Computed values

## AlSb (space group F-43m), (111) surface, 21.4 Å slab, with a stepped cut in a cell of 8.73 × 8.73 Å at 60°, on one of the slab's two faces, for the Sb atom 1.20 Å below the outermost atom
r²SCAN results
remark: the clean faces are a reconstruction, which may need heat to form; may depend on the slab's thickness
q_Bader: -1.62 e
shortest Sb-Al interatomic distance: 2.679 Å

## gaseous CoCp(NMe3)⁺, quartet, cation of: (cyclopentadienyl)(trimethylamine)cobalt
PBE0-D3(BJ)//ωB97X-D3(BJ) results
remark: the doublet is spin-contaminated, so the true gap may differ much
E_el(doublet) − E_el(quartet): 0.53 eV

## amorphous SiO2 on amorphous InGaZnO4 (model 2), added Sn atom (bonded to 5 O at 1.98 to 2.28 Å and 1 F at 2.10 Å; 4.1 Å into the amorphous InGaZnO4 from the interface) at Sn on Ga's site with added F (charge 0; 5.0 Å into the amorphous InGaZnO4 from the interface) in a stack
PBEsol ΔSCF on HSE06 geometries results
remark: atoms' shifts narrowly missed their lab check; one small model of the interface
XPS binding energy of Sn 3d5/2 from the valence-band edge of amorphous InGaZnO4, with single-line calibration to experiment: 485.35 eV

## zinc-blende GaAs (space group F-43m), C on As's site next to Ga on As's site, in its lowest form at each charge
DD-r²SCAN results
remark: the spin is unsure
relaxation volume in charge state -1 with the Fermi level at the valence band maximum: -19.4 Å3
relaxation volume for q = -1, E_F at the CBM: -37.6 Å3
biaxial strain coefficient of the defect formation energy ((001) plane, tensile positive), lowest value over all orientations, charge state -1, Fermi energy at the valence-band edge: 56 meV/%
biaxial strain coefficient of the defect formation energy ((001) plane, tensile positive), highest value over all orientations, charge state -1, Fermi energy at the valence-band edge: 128 meV/%
rate of change of the formation energy with uniaxial-stress tensile strain along [110], q = -1, Fermi energy at the valence band edge, lowest value over orientations: 27 meV/%
maximum strain derivative of the defect formation energy over orientations, uniaxial tension along [110], charge state -1, Fermi level at the VBM: 99 meV/%

## wurtzite-type AlN with calcium substituted on 16.7% and silicon on 16.7% of the cation sites, (0001) film, in-plane biaxial strain +2%, a single quasi-random Al32Ca8Si8N48 configuration, best (lowest) unconstrained path found for reversing P in 48 f.u.
r²SCAN results
remark: not checked against measurements
polarization reversal barrier: 65.7 meV per formula unit

## 4H-SiC, ruthenium dopant on a silicon site (RuSi), 4H polytype, charge +1, spin 1/2, on the hexagonal site of Si, about C1 symmetry, nucleus: Si with 4 C at 1.88 to 1.91 Å, 3.1 Å from the atom with the most spin
DD-PBE0 on HSE06 geometries results
remark: sensitive to the k-mesh; the isotropic part lacks core polarization
isotropic ²⁹Si hyperfine parameter A_iso: -27.6 MHz
²⁹Si anisotropic HFCC A_aniso (A∥ = A_iso + 2A_aniso): -4.20 MHz

## alpha-quartz SiO2 (space group P3221), boron-sulfur pair (BSi–SO), charge +2, spin 1/2, about C1 symmetry, nucleus: O with 2 Si at 1.60 to 1.65 Å, 2.97 Å from the atom with the most spin
HSE results
isotropic hyperfine interaction with the oxygen-17 nucleus: -9.40 MHz
A_dip(¹⁷O) (A∥ = A_iso + 2A_dip): -2.02 MHz
nuclear quadrupole coupling constant of ¹⁷O: -5.65 MHz
asymmetry parameter of the electric-field-gradient (EFG) tensor: 0.30
Voronoi atomic spin population ρ: 0.013 electrons
s-orbital spin population in the atom's PAW sphere: 0.001 electrons

## monoclinic HfO2 (space group P21/c), carbon-magnesium pair (CO–MgHf), charge +1, spin 1/2, on the O site with 3 Hf at a mean 2.08 Å, about C1 symmetry, nucleus: Hf with 7 O at 2.01 to 2.27 Å and 1 C at 2.66 Å, 2.66 Å from the atom with the most spin
PBEsol on HSE06 geometries results
Voronoi atomic spin population ρ: 0.012 electrons

## amorphous InGaO_x (In/Ga = 1/5), random atom, pristine structure
HSE06 ΔSCF on r²SCAN geometries results
remark: not checked against measurements; a learned potential made the glass
average Ga 2p chemical shift from the mean gallium binding energy in the defect-free film (16 sites): -0.02 eV
ΔBE(Ga 2p) relative to the Ga mean in the defect-free film (min of 16 sites): -0.53 eV
Ga 2p core-level shift (CLS) from the mean Ga 2p BE of the defect-free film, maximum across 16 sites: 0.30 eV
1σ spread of the Ga 2p core-level binding-energy shift over 16 sites: 0.22 eV
avg. ΔBE(Ga 2p) (7 sites bonded to 4 O, vs. mean Ga BE of the defect-free film): 0.05 eV
avg. ΔBE(Ga 2p) (8 sites bonded to 5 O, vs. mean Ga BE of the defect-free film): -0.13 eV

## vacancy-compensated N-doped ZrO2 in the antipolar Pbca phase (anion sites 3.12% N, O sites 1.56% vacant), Zr32O61N2 supercell in its lowest-energy orientation, clamped to the -2% biaxially strained (001) plane of the polar phase
r²SCAN results
remark: not checked against measurements
energy above the polar Pca2_1 film: -38.0 meV per formula unit

## AlN, boron-yttrium pair (BAl–YAl), charge -1, Cs symmetry, local vibrational mode: the 3rd highest of 3, mostly of atoms other than the defect's B, in a phonon gap
r²SCAN results
remark: its lab check passed, but had no case like this
harmonic vibrational frequency shift on substituting ¹⁰B for the defect's ¹¹B: 1.5 cm^-1

## glassy SiO_x at x = 1.75 (Si40O70 structural model), reaction Si-O + H2 → Si-H + H-O of one molecule with one Si-O bond, lowest-lying among such bonds considered
r²SCAN on r²SCAN+rVV10 geometries results
remark: the same calculation in r2SCAN+rVV10 missed its lab check on reaction energies; the glass is a bond-switching model
energy of reaction from the separated gas molecule and glass, negative when energetically favored: 0.49 eV